Formula & Symmetry & System & Method & Average outward displacement of the defect's nearest neighbors [Å] & Largest displacement magnitude among host-lattice atoms [Å] \\
\hline
WMoSe2Te2 & P3m1 & neutral W vacancy, 24-atom cell & rev-vdW-DF2 & 0.001 & 0.365 \\